Calculated properties

Q: What does HSE06 give for Cs$_2$ThMoO$_6$ (cesium thorium molybdenum oxide) (space group Fm-3m)?
A: The ΔE$_f$ is -2.38 eV/atom.